optB88-vdW predicts that the (10-10) face of In3Pt2Ca3 [P-62m, no. 189] (19.1 Å film) (remark: doubtful) has a D(E) averaged from about 0.2 eV below to about 0.2 eV above EF of 0.577 states/eV per atom. HSE06 hybrid DFT gives Sn4Se5 [I4/m] a D(E) averaged from about 0.4 eV below to about 0.4 eV above EF of 0.379 states/eV per atom. When NiCl2 (phase not stated) is measured, the band gap is 4.7 eV (charge-transfer gap). MS2 predicts that NiCl2 [P6_3mc, no. 186] has a calculated band gap of 2.3 eV. r2SCAN meta-GGA predicts that the (101) face of Sc4Mg5 [I4/mmm, no. 139] (8.4 Å film) has an electron work function of 3.5 eV. AM05 predicts that GeSi7C2 [Cm, no. 8] has a D(E) averaged from about 0.4 eV below to about 0.4 eV above EF of 0.098 states/eV per atom. r2SCAN meta-GGA gives a neutral vacant Hf site (next to 7 Hf, 4 Ni and 4 Ta) in Ni2TaHf3 [Fmm2, no. 42] (36-atom cell) an avg. 1NN radial relaxation around the defect (+ outward, − inward) of -0.116 Å and a maximum host-atom displacement Δr_max of 1.411 Å. r2SCAN meta-GGA predicts that a W-for-Zr substitution (site 1 of 3) in Ti3Zr5N8 [P4/mmm, no. 123] (10% W) has a lattice parameter a of 3.156 Å, a unit-cell parameter c of 17.77 Å, a mean distance between the dopant and its 6 nearest neighbours of 2.236 Å and a lattice volume change on a per-atom basis of -1.337 %. DFT (PBEsol) predicts that the (101) face of Ni4Pd [I4/mmm, no. 139] (10.1 Å film) has a net spin moment of 0.6 Bohr magnetons per atom. N12 gives a Br-for-S substitution (next to 1 Cr, 2 Ga and 1 Mg) in GaCrMgS4 [Imma, no. 74] (1 in 16) (remark: doubtful: the moment doesn't fit the electron count, so bands are partly filled on this k-mesh) a calculated width of the largest electronic gap close to EF of 0.636 eV and a calculated occupied-unoccupied gap of 0.000 eV. DFT (PBEsol) predicts that AuPdSc2 [P4/mmm, no. 123] has a ΔHf of -0.9 eV atom⁻¹. HSE06 hybrid DFT gives the (11-20) face of Cu2Ni3Ru [P3m1, no. 156] (5.1 Å film) (remark: doubtful) an electron work function of 4.2 eV. r2SCAN meta-GGA gives Li3AlGa2O6 [Cm] an electron effective mass of 0.37 m₀. HSE06+D3 gives HfTiS4 [P-1] a V/N of 21 Å^3/atom. HISS gives the (11-20) face of AuCaBa2 [R3m, no. 160] (6.7 Å film) a D(E) averaged from about 0.2 eV below to about 0.2 eV above EF of 1.047 states/eV per atom. HSE06 hybrid DFT predicts that a Pb-for-Bi substitution in BiMnSe2I [C2/m, no. 12] (1 in 6) (remark: not the ground state) has a calculated width of the largest electronic gap close to EF of 1.761 eV, a net magnetic moment of the simulation cell (spin only) of 29 Bohr magnetons and a maximum site-projected spin moment of 4.556 Bohr magnetons. DFT (PBEsol) predicts that SnPd2BaSb [P4/nmm, no. 129] has a D(E) averaged from about 0.4 eV below to about 0.4 eV above EF of 0.526 states/eV per atom.